{"formula": "CaLaMg₂Ge₂ (calcium lanthanum magnesium germanide)", "sg": "P3̄m1", "xc": "r²SCAN", "unscreened plasma energy of free electrons [eV]": 3.33, "least unscreened plasma energy over polarisations [eV]": 1.82, "lowest plasmon [eV]": 13.00, "sunlight absorbed by an opaque piece [%]": 53, "daylight through a 10 nm film [%]": 26, "width of hyperbolic range [eV]": 0.20}
{"formula": "C11H15NO2", "sg": "P21", "xc": "r2SCAN+rVV10 shifted to the HSE06 gap", "onset of direct absorption at 1 per μm [eV]": 4.21, "calculated onset above band gap [eV]": 0.00, "onset of direct absorption at 10 per μm [eV]": 4.44, "direct absorption at 589 nm [per μm]": 0.00, "efficiency of an ideal solar cell 0.5 μm thick by direct absorption [%]": 0.0}
{"formula": "FePd₈Au₂ intermetallic", "sg": "C2/m", "xc": "r²SCAN", "remark": "metallic, and in good metals electrons carry most of the heat", "bulk over shear modulus": 3.40, "longitudinal sound speed [km/s]": 4.38, "transverse sound speed [km/s]": 2.01, "mean sound speed [km/s]": 2.27, "Debye temperature [K]": 273, "minimum lattice thermal conductivity [W/(m K)]": 0.76}
{"formula": "TiMnGa", "sg": "P63/mmc", "xc": "r²SCAN", "plasma frequency [eV]": 3.68, "rms Fermi velocity [×10⁵ m/s]": 4.74, "resistivity times mean free path [×10⁻¹⁶ Ω m²]": 19.1, "lowest plasma frequency [eV]": 3.13, "highest plasma frequency [eV]": 4.59, "resistivity times mean free path along best axis [×10⁻¹⁶ Ω m²]": 13.9}